Formula  Symmetry  Theory  Result
triclinic C18H16ClN2OP  P-1  r2SCAN+rVV10  distance between the nearest hydrogen and nitrogen atoms 1.02 Å; distance between the nearest carbon and hydrogen atoms 1.08 Å; distance between the nearest carbon and nitrogen atoms 1.33 Å; closest C–C contact distance 1.38 Å; distance between the nearest phosphorus and oxygen atoms 1.50 Å; distance between the nearest carbon and chlorine atoms 1.73 Å
cubic intermetallic SrMg22Ga6  Fm-3m  DFT (r2SCAN)  distance between the nearest magnesium and gallium atoms 2.70 Å; closest Mg–Mg contact distance 2.90 Å; distance between the nearest strontium and magnesium atoms 3.42 Å
YBiO4  P21/c  DFT (r2SCAN)  distance between the nearest bismuth and oxygen atoms 2.06 Å; distance between the nearest yttrium and oxygen atoms 2.23 Å
AlRhNpO6  P42nm  r2SCAN+U  distance between the nearest aluminum and oxygen atoms 1.89 Å; distance between the nearest rhodium and oxygen atoms 2.02 Å; distance between the nearest neptunium and oxygen atoms 2.06 Å